First-principles data

Task: estimate the r2SCAN+rVV10 result for Te2SO3 (P1, #1).
Answer: computed band gap 0.6 eV

Task: estimate the r²SCAN result for Gd2Mg2O5 (gadolinium magnesium oxide) (P-1, #2).
Answer: computed band gap 3.5 eV

Task: estimate the r²SCAN result for YNiSn intermetallic (Pnma, #62).
Answer: computed band gap 0.0 eV

Q: What does r²SCAN give for CaIr2O5 (calcium iridium oxide) (Cmc2_1, #36)?
A: The computed band gap is 0.0 eV.

Task: estimate the DD-r2SCANH with spin-orbit coupling result for LiPaUO6 (C2/c).
Answer: computed band gap 3.8 eV

Q: What does r2SCANh give for lithium aluminum oxide (I-42d, #122)?
A: The computed band gap is 6.9 eV.

Q: What does r2SCAN+U+rVV10 give for BiNi2AlO6 (bismuth nickel aluminum oxide) (P4/nmm, #129)?
A: The computed band gap is 0.0 eV.

Q: What does G0W0 with spin-orbit coupling give for CuAu-ordered Ga2SbAs?
A: The computed band gap is 0.5 eV.
Experiment gives GaAs0.5Sb0.5 (alloy, F-43m) a band gap of 0.81 eV.

Task: estimate the r2SCAN+U result for Ni3Sb2O8 (Cm, #8).
Answer: computed band gap 0.6 eV

Task: estimate the HSE result for CuCdNb4Br4F24 (P-1, #2).
Answer: computed band gap 2.8 eV

Q: What does r2SCAN+U give for Cu2FeRh3O7 (copper iron rhodium oxide) (R3m, #160)?
A: The computed band gap is 0.7 eV.

Task: estimate the r²SCAN result for Sc3AlN4 (scandium aluminum nitride) (P3m1, #156).
Answer: computed band gap 0.0 eV

Task: estimate the HSE result for K14(TeSe2)(PO4)4 (P1, #1).
Answer: computed band gap 1.6 eV

Q: What does r²SCAN give for TiNb4Te8 (titanium niobium telluride) (P6_3/mmc, #194)?
A: The computed band gap is 0.0 eV.

Task: estimate the HSE result for B2O3 (P63).
Answer: computed band gap 7.6 eV
In the lab, B2O3 (phase not stated) shows a band gap of 9.0 eV.

Q: What does r2SCANh give for LiFeSe2 (lithium iron selenide) (P3m1, #156)?
A: The computed band gap is 1.5 eV.